Computed values

| Formula | Space group | Theory | Result |
|---|---|---|---|
| Ba₄Cu₃FeO₈ | P4₂/mmc, tetragonal | r²SCAN | largest altermagnetic splitting 0.31 eV; mean altermagnetic splitting 0.038 eV; lead of the best altermagnetic order over the best other 72.1 meV per magnetic atom |
| DyI₃ | Cmcm, orthorhombic | rev-vdW-DF2 | density 6.32 g/cm³; energy above competing phases 17 meV/atom |
| Fe₈Si₃O₁₆ | Pm, monoclinic | HSE | calculated band gap 1.05 eV |
| NaGaBr₂Cl₂ | Cmcm, orthorhombic | r2SCAN+rVV10 | net magnetic moment 0.00 μB per atom |